Computed values

When AlGa₃In₃Sb₇ [R3m] (-3% uniaxial deformation along [0001]) is calculated with DFT-PBE, the lattice constant a is 4.557 Å, the lattice parameter c is 75.34 Å, the theoretical density is 5.267 g/cc, the mean nearest-neighbour distance is 2.707 Å, the minimum distance from Ga to its nearest neighbors is 2.652 Å and the first-shell Ga bond distance (max.) is 2.743 Å. When HfS₈Sn₃ [R-3m] is calculated with DFT-PBEsol, the lattice constant a is 7.321 Å, the lattice parameter c is 17.80 Å, the theoretical density is 4.769 g/cc, the mean nearest-neighbour distance is 2.559 Å, the minimum distance from Sn to its nearest neighbors is 2.563 Å and the first-shell Sn bond distance (max.) is 2.576 Å.